Simulation summary

compound & case & method & remark & result \\
\hline
low quartz (SiO$_2$) & vacancy-Al pair (VO–AlSi), net spin 1 μB at charge 0 and 0 μB at charge -1 & r2SCAN & one charge is never the lowest (negative U); such energies were too low in their lab check & classical (Franck-Condon) emission energy for radiative electron capture at charge 0 1.70 eV; vertical photoionization energy for electron emission from charge state -1 5.42 eV; E$_{em}$ for hole capture at q = -1 (vertical, if radiative) 1.19 eV; vertical photoionization energy for hole emission from charge state 0 4.91 eV \\
interstitial W in amorphous In$_2$O$_3$ & charge +6, mean over cells & HSE06 on r²SCAN geometries & not checked against measurements; a learned potential made the glass; a saddle is unconfirmed; a lower path may be missing & activation barrier for moving 10 Å from the ground-state site 7.01 eV \\